Simulation summary

Compound  Symmetry  System  observed  Theory  Remark  Result
Ba₄Pd₄Te₃Se  Imm2, no. 44  -  -  PBEsol  -  formation energy from the elements -1.22 eV atom⁻¹
Ca₂AlTaO₆  Fm-3m, no. 225  -  -  r2SCAN  doubtful  harmonic mean of the directional hole effective masses 1.143 m0
Sc₂InSb  R-3m, no. 166  -  -  MACE-MPA-0 (machine-learned potential)  without LO-TO splitting  highest-frequency Γ mode without LO–TO splitting 209 cm⁻¹
In3Ga5P2As6  R3m  +2.4% shear strain between [1-100] and [0001]  -  r²SCANh  -  theoretical band gap 0.80 eV
Al₅P₃Sb₂  R3m, no. 160  -3% biaxial strain in the (10-10) plane  -  r2SCAN  -  softest optical mode frequency at q = 0 (negative if unstable) 38.57 cm⁻¹
SrCa₂As₂  P-3m1, no. 164  -1.2% biaxial strain in the (0001) plane  -  mBEEF  -  strain energy per atom 2.561 meV atom⁻¹; average in-plane stress (tensile positive) -0.951 GPa
Mo₈CuAg  P-1, no. 2  -  -  PET-OMAD-S (machine-learned potential)  -  formation energy from the elements 0.27 eV atom⁻¹
Ti3Ge  Pm-3m  -  -  mBEEF  -  formation energy from the elements -0.40 eV atom⁻¹
D1a WNi₄  -  +2.4% uniaxial strain along [110]  -  HSE06  -  theoretical band gap 0.00 eV
ZrHfNbN3  P3m1  -2.25% biaxial strain in the (0001) plane  -  LDA  doubtful  strain energy per atom 18.19 meV atom⁻¹
Zn₃Cd₂In₂S₈  F222, no. 22  -2.4% biaxial strain in the (001) plane  -  PET-OMat-S+D3(BJ) (machine-learned potential)  without LO-TO splitting  highest-frequency Γ mode without LO–TO splitting 337 cm⁻¹
Li4NBr  R-3m  -  -  r2SCAN  doubtful  harmonic mean of the directional hole effective masses 1.036 m0
Cu₂GaAlS₃Se  P1, no. 1  -  -  PET-MAD-S 1.6 (machine-learned potential)  without LO-TO splitting  highest-frequency Γ mode without LO–TO splitting 416 cm⁻¹
Ti₃ZnIn₂  P4/mmm, no. 123  -  -  OFR2  -  electronic density of states near the Fermi level (within about 0.4 eV) 0.896 states/eV per atom
Hg5Se2Te3  R3m  -  -  PBEsol  -  elastic stiffness c44 12.06 GPa; Hill-averaged Poisson ratio 0.360; isotropic aggregate VP 2.816 km s⁻¹; aggregate shear-wave velocity VS 1.315 km s⁻¹; elastic Debye temperature θD 138.6 K
ZnAsI  Cmcm, no. 63  -  -  rVV10  -  volume per atom 30.3 Å³/atom
SrCuGe₃  I4mm, no. 107  -  -  HSE06  -  electronic density of states near the Fermi level (within about 0.2 eV) 0.192 states/eV per atom
TiIr  Cmmm  -  -  vdW-DF-C09  without LO-TO splitting  highest-frequency Γ mode without LO–TO splitting 307 cm⁻¹
SrCa₃O₄  Pm-3m, no. 221  +3% biaxial strain in the (001) plane, other dimensions held  -  RS-DDH  -  theoretical lowest direct bandgap 5.935 eV
Ca₂MgO₃  P-3m1, no. 164  -  -  PBEsol+SOC  -  theoretical band gap 3.92 eV
Be₄IrIn  F-43m, no. 216  -  -  PET-OMAD-S (machine-learned potential)  -  softest optical mode frequency at q = 0 (negative if unstable) 163.9 cm⁻¹; direction-averaged lattice contribution to the thermal conductivity at room temperature 7.956 W/(m K); Tr(κL)/3 at room temperature with zero isotopic mass variance 7.973 W/(m K)
ScIrRh₆  Fm-3m, no. 225  -  -  r2SCAN  -  electronic density of states near the Fermi level (within about 0.2 eV) 0.865 states/eV per atom
NiAl3  Pmmm  -  NiAl3 (Pnma): band gap = 0 eV (metallic, no gap)  PBEsol  -  theoretical band gap 0.00 eV
NaAuF₆  R-3m, no. 166  at 1.5 GPa  -  HSE06  -  theoretical lowest direct bandgap 4.490 eV
NiAs-type baria  -  -2.4% uniaxial strain along [1-100]  -  HSE06  -  volume per atom 20.2 Å³/atom
MgInAlO4  R3m  +1% uniaxial strain along [0001]  -  r2SCAN  -  strain energy per atom 0.657 meV atom⁻¹; σ (uniaxial, tension positive) 2.107 GPa
ZrVAg  P4/nmm  -  -  PBEsol  -  formation energy from the elements -0.02 eV atom⁻¹
PdNiIn₂  Fm-3m, no. 225  -  -  r2SCAN  -  formation energy from the elements -0.31 eV atom⁻¹
CdI2  R-3m  -  CdI2 (phase not stated): band gap = 3.48 eV  HSE06  -  theoretical band gap 3.02 eV
ZrTaSe3Te  P3m1  at 4 GPa  -  sX-LDA  -  theoretical band gap 0.00 eV
Ti₃Zn₂Ga  P-3m1, no. 164  on the lattice of Sc3Zn2Ga  -  LDA (VWN)  -  electronic density of states near the Fermi level (within about 0.2 eV) 1.144 states/eV per atom
InRh₂NiC  P4/mmm, no. 123  -  -  HSE06  -  volume per atom 12.7 Å³/atom